KSn4Se8 (No. 166)
functional: r2SCAN+rVV10
magnetic moment: 0.00 μB/atom

Ba4Ga3Si (No. 25)
functional: r2SCAN
magnetic moment: 0.00 μB/atom

SrNiSn3 (I4mm)
functional: r2SCAN
magnetic moment: 0.00 μB/atom

Zn3V2O8 (Cmce)
functional: r2SCAN0
magnetic moment: 0.00 μB/atom

K2LiBO3 (No. 5)
functional: r2SCAN
magnetic moment: 0.00 μB/atom

PrPd4Ag (F-43m)
functional: r2SCAN
remark: 4f moments left out
magnetic moment: 0.00 μB/atom

Sc3N2S (P63/mmc)
functional: r2SCAN
magnetic moment: 0.00 μB/atom

β-BiFeO3 (Pnma)
functional: r2SCAN+U
magnetic moment: 0.00 μB/atom
experimental value: BiFeO3 (perovskite): saturation moment per atom = 0.01 μB (in a saturating field, 5 K, weak ferromagnetism of canted antiferromagnet, epitaxial film, SQUID magnetometry)

Sc4Te5Se (C2/m)
functional: r2SCAN
magnetic moment: 0.00 μB/atom

TlAgSe (No. 62)
functional: r2SCAN+rVV10
magnetic moment: 0.00 μB/atom

Mg2PdAg (No. 123)
functional: r2SCAN
magnetic moment: 0.00 μB/atom

K2AgIrCl6 (P-3m1)
functional: r2SCAN+rVV10
magnetic moment: 0.00 μB/atom

Zr2Te3 (No. 163)
functional: r2SCAN
magnetic moment: 0.00 μB/atom

Na2Ni3O5 (No. 12)
functional: r2SCAN+U
remark: the magnetic order is undecided
magnetic moment: 0.20 μB/atom

GaTeCl (Pnnm)
functional: rev-vdW-DF2
magnetic moment: 0.00 μB/atom

cubic Sc2O3 (No. 206)
functional: r2SCAN0
magnetic moment: 0.00 μB/atom

Sc3Mo4 (No. 166)
functional: r2SCAN
remark: the magnetic order is undecided
magnetic moment: 0.15 μB/atom

SrV4O10 (No. 2)
functional: r2SCAN
remark: the magnetic order is undecided
magnetic moment: 0.13 μB/atom

quadruple perovskite YCu3Cr4O12
functional: r2SCAN+U
magnetic moment: 0.00 μB/atom

orthorhombic Ca2Si (Pnma)
functional: r2SCAN+rVV10
magnetic moment: 0.00 μB/atom

Tl3GaF6 (Fm-3m)
functional: r2SCAN+rVV10
magnetic moment: 0.00 μB/atom

MgZrBi (No. 129)
functional: r2SCAN
magnetic moment: 0.00 μB/atom

Hf9Cr4Fe (No. 194)
functional: r2SCAN
magnetic moment: 0.34 μB/atom

Tb7Cu3Te12 (No. 1)
functional: r2SCAN+rVV10
remark: 4f moments left out
magnetic moment: 0.00 μB/atom